First-principles data

GFN1-xTB (tight binding) predicts that trigonal Al2AsP [P-3m1] (m/n superlattice, m = 2, n = 2) has a volume per atom of 17.0 Å^3/atom.
PET-OMAD-S (machine-learned potential) gives orthorhombic magnesium aluminum gallium selenide MgAlGaSe4 [P222] (m/n superlattice, m = 3, n = 3) a volume per atom of 24.8 Å^3/atom.
hybrid DFT (HSE06) predicts that monoclinic mercury cadmium sulfide HgCdS2 [Cm] has a volume per atom of 25.8 Å^3/atom.
DFT-PBEsol predicts that hexagonal Hf3Zr3MnInBi [P-6] (m/n superlattice, m = 1, n = 1) has a volume per atom of 20.9 Å^3/atom.